First-principles data

With r2SCAN + T-matrix and Boltzmann transport, we obtain for a Co-on-Al substitution (Co_{Al}) in wurtzite aluminum nitride in No. 186 (charge +1, 5 unpaired electrons, no free-carrier scattering, 1e20 defects/cm³, 300 K, relaxation-time approximation) (remark: this method missed its lab check on dopants that give free carriers; the defect's scattering is probably a little low; leaves out scattering by the defect's spin or reorientation) an upper cutoff frequency for 50% of the cumulative phonon thermal conductivity of 3.4 THz and a phonon mean free path Λ corresponding to a normalized cumulative thermal conductivity of 50% of 560 nm.
Calculations on rupture of the In-N linkage in the InF2(H2O)-NHIn(OH)2(H2O) cluster (a model of InN) by H2O2 with its O-O bond intact, in water (3 further explicit waters, etchant at 1 mol/L, a path on which the metal first binds the new group) with PBE0-D3(BJ)/SMD//B3LYP-D4 (remark: this method missed its lab check; the metal has fewer neighbors than in many solids, so may react far more easily than its film; the metal may hold too few waters; ωB97M-V's barriers on metals are below measured ones; forms with a further bridge, which can be much lower, were left out) yield a Gibbs energy of activation at 25 °C taken as the largest increase from the reactants or any preceding minimum of 65.1 kJ/mol and a per-bond log10 TST rate (rate in s⁻¹) for 1 M etchant at T = 25 °C of 1.4.
With HISS, we obtain for Co on Ti's site in rutile TiO2 in P42/mnm (net spin 4 μB at charge -1 and 3 μB at charge -2) (remark: the spin is unsure; depends on the cell's size; this method missed its lab check) a (-1/-2) thermodynamic transition level above the valence band edge of 1.59 eV and a (-1/-2) thermodynamic transition level below the conduction band edge of 2.57 eV.
With HSE06 hybrid DFT, we obtain for HfO2/GaAs(110) interface with a nearby arsenic vacancy (5.0 Å into the GaAs from interface 1, the upper (110) face of GaAs against HfO2, at a site bonded to 4 Ga) (remark: one site in one model; a metastable level; this method missed its lab check; includes rebonding) a trap energy ET − Ev in GaAs band-edge reference, vertical transition 0 → -1 of 1.24 eV, a relaxation energy after the vertical transition from charge 0 to -1 of 0.53 eV, a trap energy ET − Ev in GaAs band-edge reference, vertical transition -1 → 0 of -0.01 eV, a relaxation energy after the vertical transition from charge -1 to 0 of 0.72 eV and a ΔQ (0/-1) of 12.8 amu^½ Å.
With r2SCAN+rVV10, we obtain for the reaction O-AlMeCl* + OH → O-AlCl(CH2)* + H2O (hydrogen abstraction by a radical; following O-H* + AlMe2Cl → O-AlMeCl* + CH4; the grafted Al is bonded to one O and one OH of the surface) on α-cristobalite SiO2(101) with a single-silanol density of 4.9 nm⁻² (1.63 nm² cell) (remark: not checked against measurements) a net energy change from isolated reactants to isolated products of -0.80 eV, a ΔE_rxn from separated reactants to products still adsorbed on the surface of -1.24 eV and an E_des of the gas-phase product of 0.44 eV.
Calculations on GeCl3CH2CH3 + Zn(C2H5)2 → GeCl2(CH2CH3)2 + Zn(C2H5)Cl (gas-phase ligand exchange) with PBE0-D3(BJ)//ωB97X-D3(BJ) (remark: not checked against measurements) yield a molar reaction enthalpy ΔrH at T = 298 K of -101.3 kJ/mol.
Calculations on dissociative ionization of gaseous W(CO)3(NH3) by electron impact to give W(CO)2(NH3) + CO⁺ + 2 e⁻ with CCSD(T)//ωB97X-D3(BJ) (remark: not checked against measurements) yield an Eth (thermochemical, 0 K) of 16.89 eV.
Calculations on the reaction Al(CH3COO)2* + F* → AlF(CH3COO)2(g) at the added Al atom (originally bonded to 5 F) on (01-12) face of α-AlF3 after addition of one AlF3 formula unit (1.92 nm² cell) with rev-vdW-DF2//r2SCAN+rVV10 (remark: not checked against measurements) yield a ΔE_des of the etch product of 3.83 eV.
Calculations on the overall reaction MoI4(g) + (4/3) Si3H8(g) = MoSi2(s) + 2 SiI2(g) + (16/3) H2(g) with ωB97M-V with measured sublimation enthalpies and rev-vdW-DF2's formation energy of the solid (remark: this method missed its lab check) yield a reaction enthalpy at 298 K of -2.20 eV.
With LAK on r2SCAN geometries, we obtain for an O atom (bonded to 2 In and 2 Ga at 1.88 to 2.38 Å) in amorphous ternary oxide containing indium and gallium in a mole ratio of 3 to 1 (defect-free, quenched sample 7) (remark: such values missed their lab check; a learned potential made the glass) a nuclear quadrupole coupling constant C_Q of ¹⁷O of 1.64 MHz.
With r2SCAN meta-GGA, we obtain for an O atom (bonded to 1 In and 2 Ga; 2.55 Å from the defect) at an O vacancy (charge +2; the missing O was bonded to 3 Ga; nearest metals Ga at 1.9 Å, Ga at 2.2 Å, Ga at 2.8 Å, Ga at 3.0 Å and Ga at 3.3 Å) in amorphous In-Ga oxide (In:Ga = 1:5) (remark: such values missed their lab check; a learned potential made the glass; includes a lasting rearrangement of the glass) a nuclear quadrupole coupling constant C_Q of ¹⁷O of 3.57 MHz and a ηQ of 0.30.
Calculations on the splitting of surface-bound WOF4 into adsorbed WF4 and one oxygen adatom on the silicon-terminated (112) face of tetragonal WSi2 precovered with 18.5 tungsten atoms per square nanometer (1.24 nm² cell) with RPBE//rev-vdW-DF2 (remark: the barrier may be too high, as the path starts above the reactants' lowest state; the surface itself rearranges; the layer is metastable; it binds differently on the clean surface; the clean surface's value is doubtful; further bonds break past the saddle) yield a ΔETS relative to the clean surface (gas-phase reference for both) of -5.04 eV.
With RPBE, we obtain for N interstitial at the Σ5 (310)[001] symmetric tilt GB in fcc Cu (one N atom per 0.20 nm² of boundary, pulled along its normal at 0 K with the lateral lattice held, 40-site bicrystal 3.6 Å across at its narrowest with boundaries 12 Å apart, strain counted from the clean bicrystal's length, tension positive) a normal traction at 14.25% strain of 9.4 GPa, a normal traction at 18% strain of 7.9 GPa and a normal traction at 21% strain of 7.1 GPa.
With rev-vdW-DF2 with spin-orbit coupling, we obtain for parallel bilayer MgBr2 with AbC BcA stacking (sites lettered from the bottom, anions in capitals) (remark: not checked against measurements) a VB edge position at Γ relative to E_vac on the upper side of -7.305 eV, a contribution of layer 1 from the bottom to the valence band maximum of 50 %, a contribution of layer 2 from the bottom to the valence band maximum of 50 %, a conduction band edge at Γ with respect to the vacuum level above the slab of -2.942 eV, a layer-resolved CBM weight (layer 1, numbered bottom to top) of 50 % and a layer-resolved CBM weight (layer 2, numbered bottom to top) of 50 %.
With r2SCAN-D4//ωB97X-D3(BJ), we obtain for the gas-phase dissociative electron attachment e⁻ + SiCpF3 → SiCpF2⁻ + F (remark: not checked against measurements) an Eth (thermochemical, 0 K) of 4.75 eV.
With G0W0@ωB97X-D3(BJ)//ωB97X-D3(BJ), we obtain for gaseous BMe2(NMe2) (name: (dimethylamino)dimethylborane) an ionisation energy of occupied level 7, counted from the highest, degenerate levels grouped of 14.0 eV, an ionisation energy of occupied level 8, counted from the highest, degenerate levels grouped of 14.0 eV, an ionisation energy of occupied level 9, counted from the highest, degenerate levels grouped of 14.8 eV, an ionisation energy of occupied level 10, counted from the highest, degenerate levels grouped of 15.5 eV, an ionisation energy of occupied level 11, counted from the highest, degenerate levels grouped of 15.8 eV and an ionisation energy of occupied level 12, counted from the highest, degenerate levels grouped of 17.0 eV.
With HSE06-D3(BJ)//r2SCAN+rVV10, we obtain for the reaction Cl* → Cl(g) (desorption of a radical) at a surface C atom on otherwise H-covered diamond(111) (a neighbouring C bears H, 0.88 nm² cell) (remark: not checked against measurements) a desorption reaction energy of 3.81 eV.
With RPBE at r2SCAN's lattice, we obtain for a vacancy of Hf next to interstitial H in HfO2 in Pca21 (charge -1, C1 symmetry) a d(H–O) at the defect of 0.986 Å, a H···O distance from the defect H atom to the nearest acceptor it points toward of 1.927 Å and a bond length r(O–O) in the defect center of 1.497 Å.
With r2SCAN meta-GGA, we obtain for an O atom (bonded to 3 In and 1 Ga; 3.03 Å from the defect) at an O vacancy holding two H (charge +2; as one H on metal and a hydroxyl; the missing O was bonded to 2 In and 2 Ga; nearest metals Ga at 1.8 Å, Ga at 1.9 Å, In at 2.7 Å, In at 3.2 Å and Ga at 3.5 Å) in amorphous ternary oxide containing indium and gallium in a mole ratio of 2 to 1 (remark: not checked against measurements; a learned potential made the glass; includes a lasting rearrangement of the glass; without the cell's charged background, about 0.2 eV higher per unit of positive charge; with the core hole its sign may differ) an O 1s binding energy shift without final-state effects, relative to the O average in the defect-free film of -0.03 eV and an initial-state O 1s core-level binding energy shift relative to the same atom in the defect-free structure of 0.25 eV.
Calculations on the second transition state in the aqueous cleavage of the Si-N bond of Si(NH2)(OH)2-NH2 (a cluster model of silicon nitride) by HO2⁻ (keeping its O-O bond) (3 further explicit waters, etchant at 1 mol/L, associative path; at this point: 2 H transfers) with B3LYP-D4/C-PCM yield a Si–N(leaving group) distance of 1.882 Å and an imaginary-mode frequency νi (magnitude) of 968 cm⁻¹.
With r2SCAN+rVV10, we obtain for Au_1 on Ag(100) (remark: this method missed its lab check on barriers) a ΔE_hop, easy direction of 0.656 eV and an E_exch, barrier for swapping with a top-layer atom of 0.596 eV.
With ωB97M-V/SMD//B3LYP-D4 with no outer waters, we obtain for [Ce(C5HF6O2)(H2O)6]2+ (solvent: water) (square antiprismatic, doublet, ligand bound by 2 carbonyl O; ligand, in any protonation state: hexafluoroacetylacetonate) a Ce charge in Knizia's intrinsic atomic orbital scheme of 1.52 e, an intrinsic atomic orbital charge on the hexafluoroacetylacetonate ligand of -0.54 e, an average net charge per water ligand from IAO population analysis of 0.17 e, an IAO charge on the most positive H of 0.432 e and a spin density condensed to the cerium atom of 1.01.
With rev-vdW-DF2 + harmonic transition-state theory, we obtain for inward transport of atomic oxygen at the ZrSi2 (021) facet terminated by silicon (axes c < a < b, 1.6 O atoms/nm², from its most stable site on the surface to that up to 2.58 Å deep) (remark: not checked against measurements; a lower route may have been missed) a decimal logarithm of the rate constant k in reciprocal seconds at 200 °C of -16.1, a decimal logarithm of the rate constant k in reciprocal seconds at 300 °C of -11.0 and a decimal logarithm of the rate constant k in reciprocal seconds at 400 °C of -7.4.
With DD-r2SCAN, we obtain for a Cr-on-Ti substitution (Cr_{Ti}) in antiferrodistortive strontium titanate (net spin 1 μB at charge +1 and 2 μB at charge 0) (remark: depends on the cell's size; may include a distortion of the host itself; such values missed their lab check) a PL FWHM (0 K, electron capture, initial charge +1) of 0.54 eV.